Simulation summary

Q: What does HSEsol give for monoclinic Ba₂V₃O₉ [P2₁] (+0.75% uniaxial strain parallel to [001])?
A: The magnetization M is 0.07 μ_B/atom.

Q: What does HSE12 give for L12 FeCu₃ (remark: not the ground state)?
A: The magnetization M is 0.81 μ_B/atom.

Task: estimate the SOGGA11 result for tetragonal TiNi₂Si₂ [P4/mbm].
Answer: magnetization M 0.00 μ_B/atom

Q: What does DFT-HSE06 give for tetragonal La₂FeAlO₆ [I4/m] ((001) biaxial strain, ε = +3%) (remark: not the ground state; doubtful: two programs disagree under PBEsol)?
A: The magnetization M is 0.50 μ_B/atom.

Q: What does DFT-HSE06 give for rhombohedral FeIr₃ [R3̄m]?
A: The magnetization M is 1.08 μ_B/atom.

Task: estimate the DFT-r2SCAN result for TiFeNiAl [F-43m] (+4.5% biaxial strain in the (001) plane, other dimensions held) (remark: doubtful).
Answer: magnetization M 0.25 μ_B/atom

Q: What does DFT-HSE06 give for rhombohedral Lu₂Mn₃Fe [R3̄m]?
A: The magnetization M is 2.32 μ_B/atom.

Task: estimate the HISS result for rhombohedral CoPdNi₂ [R3m] ((0001) biaxial strain, ε = +2.4%) (remark: doubtful: the run may have ended in a false, metastable or unconverged electronic or spin state).
Answer: magnetization M 1.01 μ_B/atom

Q: What does AM05 give for rhombohedral Zr₂VGa₃ [R3̄m]?
A: The magnetization M is 0.04 μ_B/atom.

Q: What does LDA (VWN) give for FeIr2Rh [I-4m2]?
A: The magnetization M is 0.67 μ_B/atom.

Q: What does HSE12s give for cubic AgCoP [F4̄3m]?
A: The magnetization M is 0.73 μ_B/atom.

Task: estimate the r2SCAN-L result for MnZnSn [P4/nmm] (remark: not the ground state).
Answer: magnetization M 1.07 μ_B/atom

Task: estimate the DFT-PBEsol result for orthorhombic LaCoRh [Imma] (keeping the LaIrRh lattice).
Answer: magnetization M 0.30 μ_B/atom

Q: What does r2SCAN+rVV10 give for tetragonal TiCu₂Co₂ [I4/mmm]?
A: The magnetization M is 0.72 μ_B/atom.

Q: What does PBEsol+SOC give for rhombohedral ScV₃O₆ [R3]?
A: The magnetization M is 0.60 μ_B/atom.

Task: estimate the TM result for η-Mn₃N₂ (+3% biaxial strain in (001), no Poisson relaxation).
Answer: magnetization M 0.00 μ_B/atom